{"formula": "Ca2YSbO6", "sg": "Pc", "case": "at 300 K", "xc": "r2SCAN meta-GGA", "50% thermal conductivity accumulation frequency at 100 nm grain size [cm⁻¹]": 88, "90% thermal conductivity accumulation frequency at 100 nm grain size [cm⁻¹]": 393}
{"formula": "CuRuTeO6", "sg": "C2/c", "xc": "PBEsol+U", "clamped-ion dielectric permittivity ε(∞)": 7.61, "ionic dielectric constant ε_ion": 7.49, "refraction index": 2.76, "Δn": 0.459, "below-gap reflectance": 0.219, "electronic polarizability [Å³ per formula unit]": 16.6}
{"formula": "Cs2S3", "sg": "Cmc21", "xc": "r²SCAN+rVV10", "phonon free energy Fph(50 K) [meV/atom]": 25, "phonon free energy Fph(100 K) [meV/atom]": 17, "phonon free energy Fph(200 K) [meV/atom]": -11, "phonon free energy Fph(298 K) [meV/atom]": -51, "phonon free energy Fph(600 K) [meV/atom]": -216, "phonon free energy Fph(1000 K) [meV/atom]": -493}
{"formula": "CrCl₂", "sg": "Pnnm", "xc": "r²SCAN+U", "mean on-site interatomic force constant (IFC) for Cr [N/m]": 134, "mean on-site interatomic force constant (IFC) for Cl [N/m]": 83}
{"formula": "LiDyP₄O₁₂", "sg": "C2/c", "case": "calculated at 600 K", "xc": "r2SCAN meta-GGA", "100 × F_cubic/F_harmonic at classical thermal displacements": 18, "four-phonon scattering as a percentage of all scattering of heat-carrying phonons": 23, "wave-like tunneling share of κL in percent": 32}
{"formula": "Sn₂P₂Se₆", "sg": "Pc", "xc": "r²SCAN+rVV10", "remark": "without LO-TO splitting", "highest Γ-point phonon frequency [cm⁻¹]": 470}
{"formula": "SrLaAl₃O₇", "sg": "Cmm2", "case": "p-type transport", "xc": "r²SCAN+SOC", "remark": "The holes are so heavy that they may hop rather than move in bands, which the calculation assumes", "absolute Seebeck coefficient S(T = 600 K) at doping level N = 1e+18 cm⁻³ [μV/K]": 801, "absolute Seebeck coefficient S(T = 600 K) at doping level N = 1e+19 cm⁻³ [μV/K]": 602, "absolute Seebeck coefficient S(T = 600 K) at doping level N = 1e+20 cm⁻³ [μV/K]": 404, "absolute Seebeck coefficient S(T = 600 K) at doping level N = 1e+21 cm⁻³ [μV/K]": 208}
{"formula": "CsBiO₂", "sg": "C2/c", "xc": "r2SCAN meta-GGA", "static relative permittivity": 11.7}